According to SCAN+rVV10, a neutral Cs vacancy (9-fold site) in Cs3SnPSe7 in P-1 (24-atom cell, from the pure elements) (remark: doubtful: it includes the strain energy of another functional's geometry) has a formation enthalpy of 4.0 eV. According to r²SCAN+D3(BJ)-ATM, a neutral vacancy on the sulfur sublattice (V_S) (site 5 of 5) in cadmium sulfide in R3m, rhombohedral (supercell of 40 atoms, under sulfur-rich conditions) (remark: doubtful: it includes the strain energy of another functional's geometry) has a formation enthalpy of 3.5 eV.